derived from HSE06 and from an estimate of the branch point (r²SCAN) predicts that MgSnP2 (I-42d) has a shifted charge neutrality level (CNL) relative to the CBM of -1.233 eV.
r²SCAN+rVV10 gives a film of CuAl(11-2) (C2/m) on GeO2(110) (P42/mnm) a shortest nearest-neighbor distance across the interface of 1.79 angstrom and a potential step due to the interface dipole of -1.70 eV.
r²SCAN+rVV10 with HSE06 band edges gives a La4Ti3O12(10-14) (R-3)/CuBSe2(101) (I-42d) junction a hole barrier from La4Ti3O12 into CuBSe2 of -2.09 eV and an electron barrier from CuBSe2 into La4Ti3O12 of 0.0626 eV.
r²SCAN+rVV10 predicts that TiAl(101) on top of rutile-type MgF2(100) (remark: this method failed a lab check: a work of adhesion's change between two substrates) has an interfacial cleavage energy of 0.480 J/m^2, a work of adhesion Wad (at most 2γ_metal) of 0.483 J/m^2 and a contact angle of 140 °.
r²SCAN+rVV10 with HSE06 band edges gives a SnS(100) (Pnma)/ScNiSb(110) (F-43m) junction a hole barrier from SnS into ScNiSb of -0.864 eV and an electron barrier from ScNiSb into SnS of 0.00463 eV.
r²SCAN+rVV10 with HSE06 band edges predicts that Yb(110) (Fm-3m) deposited on CdZnTe2(100) (P-4m2) [zincblende (110)] (remark: this method failed a lab check: a barrier's change between two metals on one substrate) has an electron barrier height of 0.117 eV and a hole barrier height of 1.41 eV.
r²SCAN+rVV10 predicts that Fm-3m GeTe(100) on Fm-3m HfO2(111) has a work of separation (WoS) of 0.414 J/m^2, a shortest nearest-neighbor distance across the interface of 1.93 angstrom and a potential step due to the interface dipole of 0.589 eV.
r²SCAN+rVV10 gives a film of Ni3Sn4(001) (C2/m) on TiAlN2(001) (P4/mmm) [rock salt (100)] a work of separation (WoS) of 2.23 J/m^2, a shortest nearest-neighbor distance across the interface of 1.98 angstrom and a work function difference (Ni3Sn4 minus TiAlN2) of 2.74 eV.